With GGA-PBEsol, we obtain for BaNiBi2 [Cmcm] a heat of formation of -0.52 eV per atom. With HSE06 hybrid DFT, we obtain for Hf2RuPdBi2 [I-42d] a heat of formation of -0.65 eV per atom. With PET-OMat-S (machine-learned potential), we obtain for Mg4GeTeSe4 [I4/m] a heat of formation of -0.94 eV per atom. Calculations on CaLaPd2As2 [P-3m1] with r2SCAN meta-GGA yield a heat of formation of -1.26 eV per atom. Calculations on RuPdAs [F-43m] with AM05 yield a heat of formation of -0.21 eV per atom. With r2SCAN meta-GGA, we obtain for TiFeCo4 [F-43m] (remark: doubtful) a heat of formation of -0.16 eV per atom. With PET-OMat-S (machine-learned potential), we obtain for LaVGeN [P4/nmm] a heat of formation of -0.80 eV per atom. Calculations on LiNbIrTl [F-43m] with vdW-DF-C09 yield a heat of formation of -0.14 eV per atom. Calculations on CaPdMn [Imma] with GGA-PBEsol (remark: not the ground state) yield a heat of formation of -0.18 eV per atom. With SG4, we obtain for SrAu2ZnSn [C2] (remark: doubtful: it includes the strain energy of another functional's geometry) a heat of formation of -0.49 eV per atom. With GGA-PBEsol, we obtain for NiAuPd3Ag [P-6m2] a heat of formation of 0.15 eV per atom. Calculations on CoCu [Pm-3m] with optB88-vdW yield a heat of formation of 0.26 eV per atom. Calculations on Mg2Pt5P2 [P4/mmm] with MS-B86bl yield a heat of formation of -0.70 eV per atom. With TM, we obtain for Sr2SnO4 [Cmce] a heat of formation of -2.57 eV per atom. With HSE06 hybrid DFT, we obtain for YPt2Ge2 [P4/nmm] a heat of formation of -1.02 eV per atom. Calculations on BaCaCu8P4 [C2/m] with HSE06 hybrid DFT (remark: doubtful: it includes the strain energy of another functional's geometry) yield a heat of formation of -0.42 eV per atom. With GGA-PBEsol, we obtain for Ti4MoIr3 [I4/mmm] a heat of formation of -0.79 eV per atom. With PET-OMat-S (machine-learned potential), we obtain for HfCoGa5 [P4/mmm] a heat of formation of -0.35 eV per atom. With r2SCAN meta-GGA, we obtain for CuAlTe2 [R3m] a heat of formation of -0.35 eV per atom. With RPA@r²SCAN, we obtain for VIr2Zn [P4/mmm] (remark: doubtful: it includes the strain energy of another functional's geometry) a heat of formation of -0.43 eV per atom. With HSE06 hybrid DFT, we obtain for MgBH5 [C2/c] a heat of formation of -0.16 eV per atom. Calculations on V7Co [I4/mmm] with HSE06 hybrid DFT yield a heat of formation of -0.03 eV per atom. With BLYP, we obtain for Hf2VSi2 [P4/mbm] a heat of formation of -0.52 eV per atom. With r²SCAN+D3(BJ), we obtain for ZrMoSnS6 [Cm] a heat of formation of -0.98 eV per atom. Calculations on Sc2GeS [P3m1] with GGA-PBEsol yield a heat of formation of -1.35 eV per atom. Calculations on Ti3Al3CN5 [P3m1] with HSE06 hybrid DFT (remark: doubtful: it includes the strain energy of another functional's geometry) yield a heat of formation of -1.39 eV per atom. Calculations on HfZr2CrC4 [P-1] (P-1 order) with MACE-MPA-0 (machine-learned potential) yield a heat of formation of -0.55 eV per atom. Calculations on ordered Ta0.5Nb0.5W0.5Mo0.5 [Imm2] with PET-MAD-S 1.6 (machine-learned potential) yield a heat of formation of -0.09 eV per atom. Calculations on LaLuGeN2O2 [P3m1] with MACE-MPA-0 (machine-learned potential) yield a heat of formation of -1.86 eV per atom. With MACE-MPA-0 (machine-learned potential), we obtain for MnRuCl6 [C2/m] (remark: doubtful: it includes the strain energy of another functional's geometry) a heat of formation of -0.81 eV per atom. Calculations on HgAl4P4Te [R3m] with r2SCAN meta-GGA yield a heat of formation of -0.55 eV per atom. Calculations on Ag2CdSiSTe3 [Cm] with GGA-PBEsol yield a heat of formation of -0.18 eV per atom.